Q: What does HSE06 (partly with r2SCAN force constants) + T-matrix and Boltzmann transport give for a tantalum-for-carbon substitution (Ta<sub>C</sub>) in 4H-silicon carbide (space group P6<sub>3</sub>mc) (4H crystal, defect of charge +3, Ta shifted off the k-type C site as in a vacancy-interstitial complex, carrier-phonon scattering omitted, orientation-averaged) (remark: the same calculation in r2SCAN missed its lab check on dopants that give free carriers; the defect's scattering is probably a little low; from a small supercell, whose images affect the defect strongly)?
A: The κ<sub>L</sub> at 300 K with 1 × 10¹⁷ defects/cm³ is 461 W m⁻¹ K⁻¹, the κ<sub>L</sub> at 300 K with 1 × 10¹⁸ defects/cm³ is 404 W m⁻¹ K⁻¹, the k<sub>L</sub> (300 K, defect conc. 1e19 cm⁻³) is 255 W m⁻¹ K⁻¹ and the κ<sub>ph</sub> (T = 300 K, N<sub>def</sub> = 1 × 10²⁰ cm⁻³) is 96.3 W m⁻¹ K⁻¹.